Within r2SCAN+rVV10 shifted to the HSE06 gap, Cl3 Nd1 Pr1 [C2/m] is found to have a refractive index at long wavelengths of 2.82, an electronic permittivity of 7.96, a refractive index at 589 nm of 2.27, a birefringence at long wavelengths of 0.234, a birefringence at 589 nm of 0.756 and an onset of direct absorption at 1 per μm of 1.09 eV. Br4 F2 Ir1 Rb2 [I4/mmm] was studied in r2SCAN+rVV10 shifted to the HSE06 gap, where its refractive index at long wavelengths equals 1.89, its electronic permittivity equals 3.57, its refractive index at 589 nm equals 1.77, its birefringence at long wavelengths equals 0.192, its birefringence at 589 nm equals 0.379 and its onset of direct absorption at 1 per μm equals 1.77 eV. Within r2SCAN+rVV10 shifted to the HSE06 gap, C5H12ClNO2 [P21] is found to have a refractive index at long wavelengths of 1.58, an electronic permittivity of 2.51, a refractive index at 589 nm of 1.60, a birefringence at long wavelengths of 0.084, a birefringence at 589 nm of 0.088 and a Abbe number of 63. Br8 Hg2 Mn1 Rb1 [P-1] was studied in r2SCAN+U+rVV10 shifted to the HSE06 gap, where its refractive index at long wavelengths equals 2.21, its electronic permittivity equals 4.87, its refractive index at 589 nm equals 2.38, its birefringence at long wavelengths equals 0.262, its birefringence at 589 nm equals 0.824 and its onset of direct absorption at 1 per μm equals 1.59 eV. MnFe7(PO4)8 [Pm] was studied in r2SCAN+U shifted to the HSE06 gap, where its refractive index at long wavelengths equals 1.84, its electronic permittivity equals 3.38, its refractive index at 589 nm equals 1.89, its birefringence at long wavelengths equals 0.061, its birefringence at 589 nm equals 0.067 and its Abbe number equals 20. C23H40N2O5 [P1] was studied in r2SCAN+rVV10 shifted to the HSE06 gap, where its refractive index at long wavelengths equals 1.59, its electronic permittivity equals 2.52, its refractive index at 589 nm equals 1.61, its birefringence at long wavelengths equals 0.089, its birefringence at 589 nm equals 0.100 and its Abbe number equals 43. Cs2HAsO4·2H2O [P21/c] was studied in r2SCAN shifted to the HSE06 gap, where its refractive index at long wavelengths equals 1.58, its electronic permittivity equals 2.49, its refractive index at 589 nm equals 1.59, its birefringence at long wavelengths equals 0.021, its birefringence at 589 nm equals 0.022 and its Abbe number equals 62. ammonium polyphosphate form II (NH4PO3) was studied in r2SCAN+rVV10 shifted to the HSE06 gap, where its refractive index at long wavelengths equals 1.54, its electronic permittivity equals 2.38, its refractive index at 589 nm equals 1.55, its birefringence at long wavelengths equals 0.032, its birefringence at 589 nm equals 0.033 and its Abbe number equals 84. In experiments on NH4PO3 (monoclinic), the refractive index is 1.49 (single crystal, at 589 nm, least principal value). Within r2SCAN shifted to the HSE06 gap, BaSnO3 (barium stannate) [R-3] is found to have a refractive index at long wavelengths of 1.89, an electronic permittivity of 3.58, a refractive index at 589 nm of 1.92, a birefringence at long wavelengths of 0.022, a birefringence at 589 nm of 0.023 and a Abbe number of 38. Experiment gives BaSnO3 (Pm-3m) a refractive index of 2.35 (single crystal, at 355 nm, melt-grown, ellipsometry). Experiment gives BaSnO3 (cubic perovskite, Pm-3m) an electronic permittivity of 3.39 (single crystal). Ba1 Cs1 O4 Pu1 [I4mm] was studied in r2SCAN shifted to the HSE06 gap, where its refractive index at long wavelengths equals 1.96, its electronic permittivity equals 3.84, its refractive index at 589 nm equals 2.01, its birefringence at long wavelengths equals 0.146, its birefringence at 589 nm equals 0.154 and its Abbe number equals 22. Ag1 Ga1 Hg2 S4 [I-42m] was studied in r2SCAN shifted to the HSE06 gap, where its refractive index at long wavelengths equals 2.65, its electronic permittivity equals 7.04, its refractive index at 589 nm equals 2.79, its birefringence at long wavelengths equals 0.000, its birefringence at 589 nm equals 0.065 and its onset of direct absorption at 1 per μm equals 1.27 eV. K2TaCl6 (potassium hexachlorotantalate(IV)) [Fm-3m] was studied in r2SCAN+rVV10 shifted to the HSE06 gap, where its refractive index at long wavelengths equals 2.03, its electronic permittivity equals 4.12, its refractive index at 589 nm equals 1.52, its onset of direct absorption at 1 per μm equals 1.46 eV, its calculated onset above band gap equals 0.30 eV and its onset of direct absorption at 10 per μm equals 1.47 eV. In the lab, K2TaCl6 (phase not stated) shows a refractive index of 1.789. Within r2SCAN+U shifted to the HSE06 gap, α-MnMoO4-type chromium vanadate is found to have a refractive index at long wavelengths of 2.24, an electronic permittivity of 5.02, a refractive index at 589 nm of 2.34, a birefringence at long wavelengths of 0.122, a birefringence at 589 nm of 0.137 and a Abbe number of 17. C14H11O4Rb [C2/c] was studied in r2SCAN+rVV10 shifted to the HSE06 gap, where its refractive index at long wavelengths equals 1.74, its electronic permittivity equals 3.03, its refractive index at 589 nm equals 1.78, its birefringence at long wavelengths equals 0.245, its birefringence at 589 nm equals 0.279 and its Abbe number equals 23. Within r2SCAN shifted to the HSE06 gap, Li3 Np1 S4 [P2/c] is found to have a refractive index at long wavelengths of 3.02, an electronic permittivity of 9.12, a refractive index at 589 nm of 2.89, a birefringence at long wavelengths of 0.819, a birefringence at 589 nm of 1.334 and an onset of direct absorption at 1 per μm of 1.20 eV. Bi1 O8 Se2 Tl1 [R-3] was studied in r2SCAN shifted to the HSE06 gap+SOC, where its refractive index at long wavelengths equals 1.95, its electronic permittivity equals 3.80, its refractive index at 589 nm equals 2.01, its birefringence at long wavelengths equals 0.018, its birefringence at 589 nm equals 0.020 and its Abbe number equals 23.